When manganese aluminum (MnAl) (Pm-3m, cubic) is calculated with LDA, the volume is 12.0 Å³/atom.
We ran TASK on Sc5Co4Ga (P4/mmm, tetragonal) (+2.4% uniaxial strain along [100]) and found that its net moment is 0.14 μB/atom.
When Cr7Pb (I4/mmm, tetragonal) is calculated with r2SCAN (remark: doubtful: it relaxed to a cell whose proportions differ from the given one's by over 8%), the computed band gap is 0.00 eV.
When MnCo2B4 (Immm, orthorhombic) (spins up-down-up-down) is calculated with rMS-RPBEl, the largest spin moment on one atom is 1.741 μB.
We ran r2SCAN on CdMnSi (P4/nmm, tetragonal) (remark: not the ground state) and found that its elastic constant C13 is 50.24 GPa, its elastic constant C33 is 167.0 GPa, its elastic constant C44 is 30.52 GPa, its largest spin moment on one atom is 3.362 μB, its Poisson's ratio (Hill average) is 0.281 and its longitudinal speed of sound in a polycrystal is 4.432 km/s.
When Cd4MnSe4Te (I-4, tetragonal) is calculated with r²SCAN+rVV10, the mean electron mass is 0.09 m_e.
When Fe2NiSn (P4/mmm, tetragonal) is calculated with MACE-MPA-0 (machine-learned potential), the lowest optical phonon at the zone centre (negative if imaginary) is 100.6 cm⁻¹.
When Ca2IrO4 (I4/mmm, tetragonal) is calculated with BEEF-vdW, the energy of formation is -1.96 eV/atom.
When Pb4CdS2Te3 (Cm, monoclinic) (at 2 GPa) is calculated with r2SCAN, the hole mass (harmonic mean over directions) is 0.221 m_e.
We ran PBEsol on LaMn2SiN (Cmcm, orthorhombic) (-0.75% uniaxial strain along [100]) and found that its volume is 14.4 Å³/atom.
We ran PBEsol on Al2SSe2 (I41md) (at 1 GPa) and found that its computed smallest direct gap is 2.361 eV.
When rock-salt yttrium mononitride (Fm-3m, cubic) (+1.6% biaxial strain in the (110) plane) is calculated with PBEsol, the energy relative to the unstrained cell is 8.538 meV/atom and the mean in-plane stress, positive in tension is 5.870 GPa.